Task: estimate the PBEsol result for AgV₄Te₈ in F4̄3m, cubic.
Answer: single-crystal elastic constant C44 17.37 GPa, highest spin moment of any atom 1.580 μB, Poisson's ratio ν_H in the Hill approximation 0.355, speed of sound (longitudinal, polycrystalline) 3.370 km s⁻¹, aggregate shear-wave velocity V_S 1.599 km s⁻¹ and Debye temperature from elastic wave velocities 183.6 K

Q: What does PET-OMat-S (machine-learned potential) give for the (100) surface of Ag2GeSSe2 in Cmc21 (6.1 Å film)?
A: The surface energy is 0.09 J m-2.

Q: What does PBEsol give for a substitutional hafnium impurity at the niobium site in GaNb₂C MAX phase (1 in 16)?
A: The mean density of states in a window of roughly ±0.4 eV centred on E_F is 0.393 states/eV per atom.

Task: estimate the SOGGA result for Ba2LaRuO6 in Fm-3m (remark: not the ground state; doubtful: it includes the strain energy of another functional's geometry).
Answer: E_f -2.43 eV/atom

Q: What does HSE06 give for the (0001) face of MnSr₃N₃ in P6₃/m, hexagonal (5.2 Å film) (remark: doubtful: it includes the strain energy of another functional's geometry)?
A: The surface energy is 0.65 J m-2.

Q: What does HSE03 give for a substitutional chlorine impurity at the sulfur site (site 1 of 3) in SnHfS₃Te in P3m1, trigonal (1 in 12)?
A: The mean density of states in a window of roughly ±0.4 eV centred on E_F is 0.338 states/eV per atom.

Q: What does PBEsol+SOC give for A15 AuTi₃?
A: The mean density of states in a window of roughly ±0.4 eV centred on E_F is 1.071 states/eV per atom.

Q: What does HSE06 give for the (110) face of Ni₂TaMg in P4/mmm, tetragonal (4.3 Å film)?
A: The calculated band gap is 0.00 eV.

Task: estimate the PBEsol result for Ni₅CuSe₈ in F4̄3m, cubic.
Answer: mean density of states in a window of roughly ±0.4 eV centred on E_F 0.633 states/eV per atom

Task: estimate the r2SCAN result for the (010) surface of Mg2Si in Pnma (6.3 Å film).
Answer: mean nearest-neighbour (NN) spacing 2.648 Å, vertical distance between the film's topmost and bottommost nuclei 4.678 Å and minimum nearest-neighbour distance 2.634 Å

Task: estimate the PBEsol result for the (001) face of NbGdO₄ in P2/c, monoclinic (10.6 Å film).
Answer: magnetic moment per atom 1.17 μB per atom

Q: What does PET-OMAD-S (machine-learned potential) give for LiAuC2 in P-6m2?
A: The G_VRH is 25.30 GPa, the Hill Young's modulus E_H is 65.93 GPa, the single-crystal elastic constant C11 is 33.26 GPa, the single-crystal elastic constant C12 is 21.15 GPa, the single-crystal elastic constant C13 is 4.16 GPa and the single-crystal elastic constant C33 is 640.2 GPa.

Task: estimate the HSE06 result for CoNi2B in P1.
Answer: calculated band gap 0.00 eV

Q: What does r2SCAN give for a neutral vacant oxygen site (next to 2 Sb and 1 V) in SbVO₄ in I4₁md, tetragonal (24-atom cell)?
A: The avg. 1NN radial relaxation around the defect (+ outward, − inward) is -0.036 Å and the max. displacement of host atoms is 0.200 Å.

Q: What does rMS-RPBEl give for a (0001) thin film of PdCo (about 8 Å thick ({111} on the underlying cubic axes))?
A: The WF is 4.75 eV.

Q: What does PBEsol give for O substituting for N (next to 4 Cr, 1 Ti and 1 Zr) in CrTiZrN3 in I4mm (1 in 15)?
A: The mean density of states in a window of roughly ±0.4 eV centred on E_F is 0.415 states/eV per atom, the spin polarization P close to the Fermi level is -3.02 %, the net magnetic moment of the simulation cell (spin only) is 11.14 μB and the highest spin moment of any atom is 2.163 μB.